Calculated properties

With ωB97M-V/SMD//B3LYP-D4, we obtain for the third intermediate in the aqueous cleavage of the Ti-N bond of Ti(NH2)3-NHTi(NH2)3 (a cluster model of a nitrogen-rich nitride of Ti) by H2O2 (keeping its O-O bond) (3 further explicit waters, etchant at 1 mol/L, a path on which the metal first binds the new group; at this point: with the bond whole and a new group other than water on the metal) a Wiberg bond index of the Ti–N bond to the leaving group of 0.41, an IAO charge on the central Ti atom of 1.27 e and an IAO charge on the leaving N of -0.92 e.
With ωB97M-V/SMD//B3LYP-D4, we obtain for the reaction intermediate of aqueous Ti–N bond cleavage by HF in Ti(OH)3-NH2, a molecular cluster representing the oxidized surface of Ti nitride (3 further explicit waters, etchant at 1 mol/L, a path on which the metal first binds the new group; at this point: with the bond whole and a new group other than water on the metal) a Wiberg bond index of the Ti–N bond to the leaving group of 0.35 and a Wiberg bond index of the newly formed Ti–F bond of 0.54.
Calculations on the second transition state in the aqueous cleavage of the Ti-N bond of TiF3-NHTi(OH)3 (a cluster model of the oxidised surface of a nitride of Ti) by HF2⁻ (3 further explicit waters, etchant at 1 mol/L, a path on which the metal first binds the new group; at this point: Ti-N breaks) with ωB97M-V/SMD//B3LYP-D4 yield a Wiberg bond index of the Ti–N bond to the leaving group of 0.06, an IAO charge on the central Ti atom of 1.60 e and an IAO charge on the leaving N of -0.88 e.